rMGGAC gives MgFeGa in I4mm (remark: not the ground state) a net moment of 0.69 μB/atom.
optB88-vdW gives CaRhN in No. 123 a resistivity times mean free path, ρλ (mean over directions) of 10.15 10⁻¹⁶ Ω m², a resistivity times mean free path, ρλ (in the basal plane) of 33.93 10⁻¹⁶ Ω m², a resistivity times mean free path, ρλ (along c) of 4.228 10⁻¹⁶ Ω m² and a Poisson's ratio (Hill average) of 0.319.